Calculated properties

r2SCAN run on stannite-type MnCu₂GeTe₄ finished: magnetic moment = 0.00 μB/atom
r2SCAN+U run on orthorhombic manganese(II) chloride (MnCl₂) in Pnnm finished: largest altermagnetic splitting = 0.38 eV, mean altermagnetic splitting = 0.091 eV, lead of the best altermagnetic order over the best other = 13.4 meV per magnetic atom
HSE06 run on rhombohedral MgLi₇N₃ in R-3m finished: calculated band gap = 2.70 eV
r2SCAN run on tetragonal Mn₂NaSbTe in I4mm finished: largest atomic moment = 4.16 μB, magnetisation = 0.00 T, lead of parallel spins over the best other order = -350.4 meV per magnetic atom
r2SCAN+U run on monoclinic V₂O₃F₄ in Cc finished: volume = 15.1 Å³/atom
HSEsol run on Te2Cl in Pnma, no spin finished: volume = 34.9 Å³/atom
HSE06 run on anhydrite (CaSO4) in Cmcm finished: formation energy = -2.29 eV/atom [measured: formation enthalpy -1434.5 kJ/mol (anhydrite, 298 K)]
PBE run on tetragonal LaSbTe in P4/nmm finished: volume = 31.5 Å³/atom